First-principles data

| compound | case | functional | remark | result |
|---|---|---|---|---|
| Si substituting for Cu at the coincidence interface of Al-terminated θ-CuAl2(001) with Ti(0001) | one solute atom per 1.08 nm², matched at 3:15 surface cells, rotated by 15°, Ti strained by 0.1% and -3.6% | r2SCAN meta-GGA | not checked against measurements; an idealized interface, with no sites tried inside the Ti; the partner has distorted; the host has moments that may be an artifact; the interface was relaxed in a higher electronic state; the solute relaxes over 1 Å off that site | segregation energy from a substitutional site in bulk CuAl2 (negative if bound) (most stable site) -1.21 eV |
| Ru on an Al site at the Al-terminated θ-CuAl2(001)/Ta-terminated WC-type TaN(0001) coincidence interface | substituting for Al 3.6 Å from the interface plane, one solute atom per 1.08 nm², matched at 3:15 surface cells, rotated by 15°, TaN strained by 0.1% and -3.7% | r2SCAN meta-GGA | not checked against measurements; an idealized interface, with no sites tried inside the TaN | segregation energy from a substitutional site in bulk CuAl2 (negative if bound) -0.97 eV |
| Co_Cu at the Al-terminated θ-CuAl2(001)/O-terminated α-quartz SiO2(0001) coincidence interface | substituting for Cu 2.1 Å from the interface plane, one solute atom per 1.08 nm², matched at 3:5 surface cells, rotated by 15°, SiO2 strained by 3.5% and -0.4% | r2SCAN meta-GGA | not checked against measurements; an idealized interface, with no sites tried inside the SiO2; the partner has distorted | segregation energy from a substitutional site in bulk CuAl2 (negative if bound) 0.05 eV |
| Mn substituting for Al at the coincidence interface of Al-terminated θ-CuAl2(001) with two sheets of graphene | one solute atom per 1.08 nm², matched at 3:20 surface cells, rotated by 15°, graphene strained by 3.5% and -0.4% | rev-vdW-DF2 | not checked against measurements; an idealized interface, with no sites tried inside the graphene | segregation energy from a substitutional site in bulk CuAl2 (negative if bound) (most stable site) -0.01 eV |
| Mg_Cu at the θ-CuAl2(001)/TiN(001) CSL interface with Al termination of the θ-CuAl2 | one solute atom per 0.72 nm², matched at 1:4 surface cells, rotated by 0°, TiN strained by 0.3% and 0.3% | RPBE | not checked against measurements; an idealized interface, with no sites tried inside the TiN | segregation energy from a substitutional site in bulk CuAl2 (negative if bound) (most stable site) 0.12 eV |